DFT results

Crystal	Case	Theory	Remark	log10 of the reactive sticking probability at 300 °C, assuming no blocking by the layer
the reaction Ir(EtCp)(chd)* → Ir(chd)* + (EtCp)* on Ir(211) precovered with 1.6 (EtCp) per nm²	1.82 nm² cell, chd: 1,3-cyclohexadiene	harmonic transition-state theory on rev-vdW-DF2	this method missed its lab check on clean surfaces' barriers; the barrier may be far too high, as the path may not begin at the reactant's lowest pose; may be too fast, as any rise to the separated fragments isn't counted	0.0
reaction Mo(CH2CHCH2)Cp(CO)2* → Mo(cyclo[CCHCHCHCH])(CH2CHCH2)(CO)2* + H* on Mo(110) precovered with 11.4 O per nm²	lateral cell area: 1.75 nm²	harmonic transition-state theory on r2SCAN+rVV10//rev-vdW-DF2	the same calculation in rev-vdW-DF2 missed its lab check on clean surfaces' barriers; the layer has a lower arrangement that the search missed; the layer rearranges into a higher form than its reference, and a lower one may exist; may be too fast, as any rise to the separated fragments isn't counted	-6.4
reaction HCOOH* → CHOH* + O* on Ru(0001) precovered with 0.6 p-cymene per nm²	1.59 nm² cell, cymene: p-cymene	harmonic transition-state theory on r2SCAN+rVV10//rev-vdW-DF2	the same calculation in rev-vdW-DF2 missed its lab check on clean surfaces' barriers; any barrier to entering the layer is left out	-0.4
loss of one Cl atom from adsorbed RhCl(CO)$_2$ to the Rh(211) surface, leaving Rh(CO)$_2$* and Cl*, at an oxygen precoverage of 7.5 atoms per nm²	lateral cell area: 1.07 nm²	harmonic transition-state theory on RPBE//rev-vdW-DF2	the barrier may be too high, as the path starts above the reactants' lowest state; the layer rearranges into a higher form than its reference, and a lower one may exist; may be too fast, as any rise to the separated fragments isn't counted	0.0